Relaxed structures from a DFT study of W(CO)6 adsorbed on hydroxylated bixbyite In2O3(111), with 3.4 bridging OH per nm²

They can include metastable forms and reference structures, such as a clean host or a free molecule. Learned potentials proposed many of the starting structures, and made any amorphous part.

A slab (C6H12In48O84W), relaxed in r2SCAN+rVV10 with the first 49 atoms held:
151
Lattice="14.3236 0 0 -7.1618 12.4046 0 0 0 32" pbc="T T F"
H 4.276 0.312 5.001
H 11.913 3.546 5
H 5.291 8.563 5
H 0.086 6.326 5.257
H -1.729 9.163 5.256
H 1.632 9.319 5.257
O 4.125 0.157 5.938
O 12.12 3.493 5.937
O 5.232 8.755 5.94
O -0.043 6.332 6.211
O 1.694 9.202 6.211
O -1.659 9.272 6.21
O 3.449 5.996 6.622
O -3.696 6.417 6.621
O 0.241 12.394 6.621
O 8.838 3.029 6.812
O 5.363 3.233 6.812
O 7.277 6.14 6.812
O 10.528 0.131 6.859
O 2.008 3.218 6.858
O 8.942 9.053 6.859
In -1.904 5.331 7.169
In 3.492 8.091 7.17
In -1.595 11.385 7.169
In 3.666 1.933 7.328
In 7.031 1.986 7.265
In 10.812 2.209 7.328
In 9.084 5.096 7.264
In 5.364 5.319 7.264
In 7 8.26 7.328
In -0.003 8.269 7.389
In 1.7 5.216 7.525
In -3.497 8.32 7.525
In 1.79 11.269 7.525
In 0.347 2.245 7.673
In -5.394 10.978 7.673
In 5.04 11.583 7.672
O 1.87 0.644 7.817
O 12.826 1.298 7.816
O 6.782 10.46 7.818
O -0.257 4.351 8.133
O 3.517 10.007 8.134
O -3.268 10.448 8.133
O 5.279 0.783 8.196
O 11.002 4.181 8.196
O 5.197 7.437 8.195
O -1.653 7.294 8.305
O 1.667 7.327 8.305
O -0.021 10.185 8.306
O 7.301 2.24 9.332
O 5.442 4.943 9.33
O 8.709 5.207 9.322
O 10.557 1.841 9.507
O 3.484 2.341 9.527
O 7.451 8.217 9.518
O 1.945 4.881 9.687
O -3.898 8.283 9.699
O 1.94 11.648 9.688
O 0.288 2.022 9.835
O 5.258 11.646 9.847
O -5.543 11.131 9.852
In 2.052 0.872 10.138
In 5.415 1.296 10.211
In 12.537 1.345 10.163
In 10.502 4.045 10.202
In 5.559 7.069 10.206
In 6.888 10.18 10.168
In 0.002 4.134 10.307
In -3.562 10.325 10.322
In 3.565 10.338 10.317
In 8.77 1.211 10.438
In 7.155 4.14 10.374
In 3.814 4.221 10.473
In 1.779 6.932 10.459
In 8.899 6.984 10.461
In -2.061 7.363 10.457
In 0.25 10.499 10.456
O -0.284 6.237 10.765
O 1.861 9.043 10.795
O -1.598 9.521 10.806
O -1.934 3.379 10.946
O 5.186 9.037 10.938
O -3.258 12.383 10.955
O 10.82 5.917 11.121
O 3.754 6.433 11.132
O 6.859 0.05 11.182
O 5.593 3.048 11.385
O 8.886 3.318 11.36
O 6.998 6.041 11.371
O 12.652 0.938 12.304
O 1.603 0.988 12.261
O 7.195 10.47 12.298
O 9.225 0.844 12.41
O 0.267 3.935 12.48
O 3.321 4.08 12.473
O 9.03 7.503 12.453
O -3.8 10.242 12.549
O 3.605 10.655 12.489
O 1.471 7 12.81
O -1.873 7.54 12.751
O 0.326 10.254 12.852
In -0.341 6.003 12.958
In 2.089 9.107 12.972
In -1.75 9.579 12.998
In -1.684 3.045 13.117
In 5.358 9.398 13.103
In -3.802 12.364 13.056
In 7.146 12.39 13.197
In 7.474 0.043 13.302
In 3.495 6.06 13.334
In 10.648 6.325 13.334
In 9.003 2.966 13.438
In 10.886 0.172 13.468
In 1.883 2.942 13.468
In 5.248 3.168 13.47
In 7.284 6.294 13.453
In 8.765 9.284 13.493
O 7.1 2.1 13.827
O -2.004 5.031 13.778
O 3.769 8.146 13.773
O 8.956 5.044 13.855
O 5.471 5.243 13.857
O 3.662 1.808 13.968
O 10.906 2.262 14.046
O 6.906 8.299 14.025
O -1.771 11.801 14.004
O 0.051 1.922 14.392
O -5.516 11.402 14.362
O 5.475 11.444 14.397
O 2.167 4.784 14.691
O -4.213 8.023 14.699
O 1.981 11.903 14.671
O -1.889 9.949 15.157
C -1.89 11.21 15.232
H -5.483 11.593 15.307
H -0.021 1.894 15.353
H -3.659 8.331 15.424
H 5.544 11.332 15.352
H 2.299 4.775 15.644
H 1.915 12.002 15.626
O 5.395 2.887 16.142
C 5.335 1.775 16.456
O 1.991 0.55 16.815
C 3.114 0.283 16.932
W -2.084 12.31 17.173
C -0.071 12.094 17.42
O 1.068 12.014 17.566
C -2.495 10.455 17.952
O -2.758 9.433 18.394
C 4.957 0.682 19.028
O 4.888 1.108 20.093

A slab (C6H12In48O84W), relaxed in r2SCAN+rVV10 with the first 49 atoms held:
151
Lattice="14.3236 0 0 -7.1618 12.4046 0 0 0 32" pbc="T T F"
H 4.276 0.312 5.001
H 11.913 3.546 5
H 5.291 8.563 5
H 0.086 6.326 5.257
H -1.729 9.163 5.256
H 1.632 9.319 5.257
O 4.125 0.157 5.938
O 12.12 3.493 5.937
O 5.232 8.755 5.94
O -0.043 6.332 6.211
O 1.694 9.202 6.211
O -1.659 9.272 6.21
O 3.449 5.996 6.622
O -3.696 6.417 6.621
O 0.241 12.394 6.621
O 8.838 3.029 6.812
O 5.363 3.233 6.812
O 7.277 6.14 6.812
O 10.528 0.131 6.859
O 2.008 3.218 6.858
O 8.942 9.053 6.859
In -1.904 5.331 7.169
In 3.492 8.091 7.17
In -1.595 11.385 7.169
In 3.666 1.933 7.328
In 7.031 1.986 7.265
In 10.812 2.209 7.328
In 9.084 5.096 7.264
In 5.364 5.319 7.264
In 7 8.26 7.328
In -0.003 8.269 7.389
In 1.7 5.216 7.525
In -3.497 8.32 7.525
In 1.79 11.269 7.525
In 0.347 2.245 7.673
In -5.394 10.978 7.673
In 5.04 11.583 7.672
O 1.87 0.644 7.817
O 12.826 1.298 7.816
O 6.782 10.46 7.818
O -0.257 4.351 8.133
O 3.517 10.007 8.134
O -3.268 10.448 8.133
O 5.279 0.783 8.196
O 11.002 4.181 8.196
O 5.197 7.437 8.195
O -1.653 7.294 8.305
O 1.667 7.327 8.305
O -0.021 10.185 8.306
O 7.318 2.243 9.33
O 5.456 4.939 9.322
O 8.729 5.204 9.331
O 10.55 1.847 9.527
O 3.477 2.346 9.518
O 7.446 8.224 9.507
O 1.933 4.888 9.699
O -3.9 8.262 9.687
O 1.958 11.65 9.687
O -5.558 11.137 9.848
O 5.262 11.644 9.835
O 0.289 2.04 9.851
In 12.537 1.342 10.138
In 2.059 0.877 10.167
In 5.418 1.281 10.206
In 10.489 4.043 10.211
In 5.565 7.074 10.201
In 6.885 10.186 10.163
In -0.004 4.157 10.322
In -3.578 10.325 10.316
In 3.576 10.341 10.308
In 7.157 4.128 10.374
In 8.885 6.991 10.437
In 8.757 1.194 10.474
In 3.821 4.216 10.461
In 1.812 6.939 10.456
In -2.06 7.373 10.455
In 0.264 10.481 10.46
O -0.289 6.261 10.804
O 1.898 9.041 10.765
O -1.605 9.497 10.794
O 5.198 9.041 10.946
O -3.262 12.379 10.938
O -1.938 3.393 10.955
O 6.871 0.036 11.133
O 3.785 6.413 11.121
O 10.847 5.916 11.181
O 5.589 3.041 11.372
O 8.883 3.321 11.386
O 7.003 6.037 11.36
O 12.661 0.896 12.261
O 1.653 0.998 12.298
O 7.181 10.489 12.304
O 8.976 7.569 12.409
O 9.125 0.838 12.475
O 0.188 3.994 12.55
O 3.307 4.07 12.453
O -3.873 10.201 12.487
O 3.616 10.669 12.48
O 1.564 7.014 12.75
O -1.886 7.561 12.85
O 0.359 10.18 12.81
In -0.264 6.102 12.996
In 2.129 9.11 12.959
In -1.775 9.662 12.973
In -1.65 2.932 13.057
In 5.362 9.424 13.117
In -3.66 12.348 13.103
In -7.146 12.4 13.197
In 3.517 6.059 13.334
In 10.545 6.453 13.3
In 0.162 12.402 13.335
In 7.249 6.315 13.438
In 10.829 0.161 13.469
In 1.896 2.95 13.492
In 8.951 2.962 13.471
In 5.227 3.163 13.453
In 8.728 9.343 13.467
O 8.951 5.1 13.826
O 3.802 8.155 13.778
O -1.782 11.597 13.773
O 7.044 2.118 13.859
O 5.473 5.235 13.855
O 3.678 1.833 14.025
O 10.922 2.269 13.97
O -2.176 4.974 14.003
O 6.907 8.316 14.046
O 0.041 1.928 14.362
O -5.491 11.425 14.396
O 5.468 11.488 14.392
O 2.314 4.745 14.699
O -4.137 8.174 14.666
O 1.932 11.889 14.691
C -1.604 5.169 15.23
O -0.515 5.804 15.155
H -0.142 1.862 15.307
H 1.765 5.073 15.419
H 5.528 11.44 15.353
H -5.428 11.54 15.351
H -4.186 8.071 15.622
H 1.873 12.008 15.644
O 9.121 3.247 16.147
C 10.115 3.748 16.46
O 12.822 1.45 16.808
C 12.506 2.559 16.928
W -2.456 4.454 17.172
C -3.266 6.311 17.416
O -3.762 7.339 17.559
C -0.635 5.017 17.939
O 0.388 5.292 18.372
C 11.266 3.973 19.034
O 10.94 3.71 20.104

A slab (C6H12In48O84W), relaxed in r2SCAN+rVV10 with the first 49 atoms held:
151
Lattice="14.3236 0 0 -7.1618 12.4046 0 0 0 32" pbc="T T F"
H 4.276 0.312 5.001
H 11.913 3.546 5
H 5.291 8.563 5
H 0.086 6.326 5.257
H -1.729 9.163 5.256
H 1.632 9.319 5.257
O 4.125 0.157 5.938
O 12.12 3.493 5.937
O 5.232 8.755 5.94
O -0.043 6.332 6.211
O 1.694 9.202 6.211
O -1.659 9.272 6.21
O 3.449 5.996 6.622
O -3.696 6.417 6.621
O 0.241 12.394 6.621
O 8.838 3.029 6.812
O 5.363 3.233 6.812
O 7.277 6.14 6.812
O 10.528 0.131 6.859
O 2.008 3.218 6.858
O 8.942 9.053 6.859
In -1.904 5.331 7.169
In 3.492 8.091 7.17
In -1.595 11.385 7.169
In 3.666 1.933 7.328
In 7.031 1.986 7.265
In 10.812 2.209 7.328
In 9.084 5.096 7.264
In 5.364 5.319 7.264
In 7 8.26 7.328
In -0.003 8.269 7.389
In 1.7 5.216 7.525
In -3.497 8.32 7.525
In 1.79 11.269 7.525
In 0.347 2.245 7.673
In -5.394 10.978 7.673
In 5.04 11.583 7.672
O 1.87 0.644 7.817
O 12.826 1.298 7.816
O 6.782 10.46 7.818
O -0.257 4.351 8.133
O 3.517 10.007 8.134
O -3.268 10.448 8.133
O 5.279 0.783 8.196
O 11.002 4.181 8.196
O 5.197 7.437 8.195
O -1.653 7.294 8.305
O 1.667 7.327 8.305
O -0.021 10.185 8.306
O 7.318 2.243 9.33
O 5.456 4.939 9.322
O 8.729 5.204 9.331
O 10.55 1.848 9.527
O 3.477 2.346 9.518
O 7.446 8.224 9.507
O 1.933 4.888 9.699
O -3.9 8.262 9.687
O 1.958 11.65 9.687
O -5.558 11.137 9.848
O 5.262 11.645 9.835
O 0.289 2.04 9.851
In 12.537 1.342 10.138
In 2.059 0.877 10.168
In 5.417 1.281 10.206
In 10.489 4.043 10.211
In 5.565 7.074 10.201
In 6.885 10.186 10.163
In -0.004 4.158 10.322
In -3.577 10.325 10.316
In 3.576 10.341 10.308
In 7.157 4.128 10.374
In 8.885 6.991 10.437
In 8.757 1.194 10.474
In 3.821 4.216 10.461
In 1.811 6.94 10.456
In -2.06 7.373 10.456
In 0.264 10.481 10.46
O -0.289 6.261 10.805
O 1.898 9.041 10.765
O -1.605 9.497 10.794
O 5.198 9.042 10.946
O -3.262 12.379 10.938
O -1.938 3.393 10.956
O 6.871 0.036 11.133
O 3.785 6.413 11.121
O 10.846 5.916 11.181
O 5.588 3.042 11.372
O 8.883 3.321 11.386
O 7.002 6.037 11.36
O 12.661 0.896 12.262
O 1.654 0.999 12.298
O 7.18 10.49 12.304
O 8.976 7.569 12.409
O 9.125 0.839 12.475
O 3.306 4.07 12.453
O -3.873 10.201 12.487
O 3.616 10.67 12.48
O 0.187 3.994 12.55
O 1.564 7.014 12.75
O -1.886 7.561 12.849
O 0.359 10.18 12.81
In -0.263 6.102 12.997
In 2.129 9.11 12.959
In -1.776 9.662 12.973
In -1.649 2.933 13.058
In 5.362 9.425 13.116
In -3.661 12.348 13.103
In -7.146 12.4 13.198
In 3.517 6.06 13.333
In 10.545 6.454 13.301
In 0.162 12.403 13.335
In 7.249 6.315 13.437
In 10.829 0.162 13.469
In 1.896 2.95 13.493
In 8.951 2.963 13.471
In 5.227 3.163 13.453
In 8.727 9.344 13.467
O 8.95 5.101 13.827
O 3.802 8.156 13.778
O -1.782 11.597 13.773
O 7.044 2.119 13.859
O 5.473 5.236 13.854
O 3.678 1.833 14.025
O 10.922 2.27 13.97
O -2.177 4.977 14.007
O 6.907 8.316 14.045
O 0.039 1.929 14.363
O -5.491 11.426 14.396
O 5.467 11.489 14.393
O 2.313 4.747 14.698
O -4.136 8.177 14.665
O 1.931 11.889 14.691
C -1.608 5.18 15.234
O -0.514 5.808 15.156
H -0.144 1.861 15.308
H 1.766 5.075 15.419
H 5.528 11.434 15.354
H -5.428 11.54 15.351
H -4.192 8.073 15.62
H 1.873 12.007 15.644
O 9.13 3.24 16.149
C 10.119 3.749 16.462
O 12.887 1.5 16.848
C 12.54 2.601 16.958
W -2.466 4.484 17.181
C -3.307 6.327 17.411
O -3.818 7.348 17.553
C -0.668 5.095 17.963
O 0.34 5.404 18.409
C 11.245 4.008 19.04
O 10.911 3.748 20.108

A slab (C6H12In48O84W), relaxed in r2SCAN+rVV10 with the first 49 atoms held:
151
Lattice="14.3236 0 0 -7.1618 12.4046 0 0 0 32" pbc="T T F"
H 4.276 0.312 5.001
H 11.913 3.546 5
H 5.291 8.563 5
H 0.086 6.326 5.257
H -1.729 9.163 5.256
H 1.632 9.319 5.257
O 4.125 0.157 5.938
O 12.12 3.493 5.937
O 5.232 8.755 5.94
O -0.043 6.332 6.211
O 1.694 9.202 6.211
O -1.659 9.272 6.21
O 3.449 5.996 6.622
O -3.696 6.417 6.621
O 0.241 12.394 6.621
O 8.838 3.029 6.812
O 5.363 3.233 6.812
O 7.277 6.14 6.812
O 10.528 0.131 6.859
O 2.008 3.218 6.858
O 8.942 9.053 6.859
In -1.904 5.331 7.169
In 3.492 8.091 7.17
In -1.595 11.385 7.169
In 3.666 1.933 7.328
In 7.031 1.986 7.265
In 10.812 2.209 7.328
In 9.084 5.096 7.264
In 5.364 5.319 7.264
In 7 8.26 7.328
In -0.003 8.269 7.389
In 1.7 5.216 7.525
In -3.497 8.32 7.525
In 1.79 11.269 7.525
In 0.347 2.245 7.673
In -5.394 10.978 7.673
In 5.04 11.583 7.672
O 1.87 0.644 7.817
O 12.826 1.298 7.816
O 6.782 10.46 7.818
O -0.257 4.351 8.133
O 3.517 10.007 8.134
O -3.268 10.448 8.133
O 5.279 0.783 8.196
O 11.002 4.181 8.196
O 5.197 7.437 8.195
O -1.653 7.294 8.305
O 1.667 7.327 8.305
O -0.021 10.185 8.306
O 7.312 2.245 9.328
O 5.448 4.944 9.327
O 8.716 5.209 9.327
O 10.551 1.843 9.527
O 3.48 2.342 9.526
O 7.447 8.217 9.524
O 1.94 4.882 9.69
O -3.909 8.279 9.69
O 1.96 11.646 9.69
O 0.291 2.023 9.849
O -5.56 11.139 9.849
O 5.262 11.647 9.848
In 2.057 0.873 10.169
In 5.415 1.281 10.206
In 12.537 1.345 10.169
In 10.499 4.044 10.204
In 5.562 7.071 10.204
In 6.886 10.185 10.17
In -0.001 4.141 10.314
In -3.58 10.332 10.313
In 3.574 10.337 10.315
In 7.158 4.133 10.365
In 8.758 1.198 10.464
In 3.817 4.217 10.462
In 1.786 6.926 10.456
In 8.899 6.986 10.459
In -2.063 7.394 10.453
In 0.268 10.489 10.455
O -0.298 6.251 10.771
O 1.892 9.028 10.774
O -1.604 9.535 10.771
O -1.935 3.387 10.95
O 5.193 9.038 10.949
O -3.265 12.382 10.948
O 6.876 0.048 11.134
O 10.835 5.925 11.128
O 3.767 6.42 11.129
O 5.597 3.041 11.376
O 8.884 3.326 11.375
O 6.993 6.033 11.373
O 12.65 0.941 12.313
O 1.653 0.978 12.311
O 7.182 10.483 12.314
O 9.132 0.846 12.466
O 0.26 3.957 12.496
O 3.322 4.07 12.465
O 9.019 7.492 12.459
O -3.878 10.198 12.494
O 3.608 10.662 12.493
O 1.495 6.973 12.784
O -1.888 7.62 12.777
O 0.368 10.201 12.807
In -0.353 6.045 12.951
In 2.107 9.084 12.956
In -1.765 9.686 12.952
In -1.689 3.055 13.108
In 5.36 9.412 13.112
In -3.671 12.343 13.111
In 0.001 0 13.213
In 7.331 0.003 13.329
In 3.492 6.05 13.324
In 10.643 6.346 13.311
In 8.962 2.952 13.449
In 5.234 3.163 13.448
In 7.274 6.288 13.445
In 10.837 0.175 13.463
In 1.889 2.932 13.467
In 8.752 9.298 13.464
O -2.007 5.059 13.803
O 3.783 8.138 13.775
O -1.782 11.61 13.776
O 7.053 2.12 13.892
O 8.953 5.053 13.879
O 5.463 5.234 13.892
O 3.677 1.838 14.042
O 10.896 2.269 14.036
O 6.913 8.3 14.044
O 0.036 1.938 14.396
O -5.497 11.405 14.405
O 5.465 11.461 14.404
O 2.162 4.783 14.716
O -4.111 8.117 14.719
O 1.931 11.902 14.702
H -0.043 1.963 15.356
O -0.386 7.291 15.438
H 5.529 11.341 15.357
H -5.42 11.519 15.358
H 2.44 4.682 15.632
H -4.334 7.955 15.64
H 1.866 12.095 15.642
C -0.874 6.68 16.279
O 10.338 4.117 16.38
C 11.201 4.694 16.845
O 0.295 3.232 17.158
C -0.382 4.117 17.435
W -1.621 5.671 17.882
C -2.929 7.219 18.185
O -3.674 8.079 18.307
C -0.187 6.573 19.02
C -2.275 4.723 19.578
O 0.614 7.072 19.667
O 11.7 4.205 20.535
